Crystal & Space group & Case & Theory & Remark & Principal ¹⁷⁷Hf hyperfine value (smallest in size) [MHz] & Principal ¹⁷⁷Hf hyperfine value (middle in size) [MHz] & Principal ¹⁷⁷Hf hyperfine value (largest in size) [MHz] \\
\hline
monoclinic HfO2 & P21/c & F on O's site next to interstitial H, charge -1, spin 1/2, on the O site with 3 Hf at a mean 2.08 Å, about C1 symmetry, nucleus: Hf with 6 O at 2.10 to 2.20 Å and 1 F at 2.19 Å, with the most spin & HSE06 & hardly checked against measurements for such a metal; this charge is never the stable one; the orbital term is left out, and may be large; the isotropic part lacks core polarization & 5.15 & -13.9 & -16.7 \\